Calculated properties

AM05 gives Cd5 S3 Se3 Zn1 (P3m1) a me* of 0.10 m_0. r²SCAN predicts that Ba1 Ga2 Ge1 O6 (R3) (R3 ordered phase, 33% dissimilar pairs) has a me* of 0.44 m_0. HLE17 gives Bi1 Cs1 In1 K1 (R3m) a me* of 0.51 m_0. rev-vdW-DF2 gives As4 S3 Se2 (C2/c) (-3.6% [100] uniaxial strain, lateral dimensions fixed) a me* of 0.53 m_0. v2-sregTM predicts that Ag1 Al1 Se4 Si1 (I-4) has a me* of 0.24 m_0. DFT-LDA gives AgCN (R3m) (remark: doubtful: it relaxed to a cell whose proportions differ from the given one's by over 8%) a me* of 0.48 m_0. r²SCAN gives K3InH2F4 (C2/m) (remark: doubtful) a me* of 1.51 m_0. DFT-LDA gives Cu1 Se2 Y1 (C2/m) (remark: doubtful) a me* of 0.94 m_0. GGA-PBEsol gives In2 Mg1 Se2 Te2 (C2) (-2.4% isotropic strain within the (001) plane) a me* of 0.13 m_0. GGA-PBEsol predicts that Cd1 Cl4 Na2 (C2/m) has a me* of 0.38 m_0. DFT-LDA gives Cd1 Se1 Sn1 Te1 (P6_3mc) a me* of 0.20 m_0. r²SCAN gives Al1 Bi1 Se1 (Pnma) a me* of 0.41 m_0. In the lab, Kr (solid, Fm-3m) at ambient pressure shows an electron mass of 0.5 m_e (from Wannier series of methyl iodide impurity, impurity absorption spectra). DFT-LDA predicts that krypton (P6_3/mmc) (at a pressure of 1 GPa) has a me* of 0.37 m_0. GGA-PBEsol predicts that Ag4 Cd2 Ge1 S8 Si1 (Pm) has a me* of 0.15 m_0. r²SCAN gives Ga1 S2 Sb1 Se1 (Cm) a me* of 1.04 m_0. rev-vdW-DF2 predicts that Ge7 Se4 Sn1 Te4 (Pm) (remark: doubtful: the gap is so narrow that the bands may be inverted) has a me* of 0.20 m_0. vdW-DF-cx gives NaK3ZrSe2S2 (Cmm2) a me* of 0.69 m_0. Experiment gives SiO2 (amorphous) an electron mass of 0.5 m_e (film, tunnelling effective mass, thermally grown thin oxide, Fowler-Nordheim tunnelling). GLLB-SC gives silica (P2_12_12_1) a me* of 0.58 m_0. HISS gives C6H16O14 (P-1) (-1.5% isotropic strain within the (001) plane) a me* of 0.68 m_0. r²SCAN gives NaAs3O4I2 (Amm2) (at 4 GPa) a me* of 0.32 m_0. GGA-PBEsol predicts that Ni3 O8 Sr2 (C2/m) has a me* of 2.39 m_0. r²SCAN gives SrZrTi2O7 (C2) a me* of 1.96 m_0. r²SCAN+D3(BJ) predicts that C4H5NO4Se (P-1) (constrained to the C4H5NO4S lattice) (remark: doubtful) has a me* of 1.87 m_0. GGA-PBEsol predicts that Cd2 O6 P1 Sb1 (Cmcm) has a me* of 0.78 m_0. DFT-LDA gives C6 Cl1 I2 N3 O6 (C2) (remark: doubtful) a me* of 4.88 m_0. GGA-PBEsol gives tetragonal calcium titanate perovskite (ε_[001] = -1.5%, uniaxial) (remark: doubtful) a me* of 0.72 m_0. HSE06+D3(BJ) predicts that C2H6Cd (P2_1/c) (remark: doubtful) has a me* of 1.31 m_0. r²SCAN gives Cl2 Cs1 Hg1 N1 O3 (P6_3/mmc) (+0.5% isotropic strain within the (10-10) plane) a me* of 1.08 m_0. vdW-DF-cx predicts that Ag2 Ba2 Se1 Te2 (C2/m) has a me* of 0.17 m_0. GGA-PBEsol gives ilmenite cadmium metastannate (+2.4% [1-100] uniaxial strain, lateral dimensions fixed) a me* of 0.16 m_0. GGA-PBEsol gives C4 O6 (P2_1/c) a me* of 0.79 m_0. AM05 predicts that zircon-type hafnium silicate (ε_[001] = +1%, uniaxial) (remark: doubtful) has a me* of 2.83 m_0.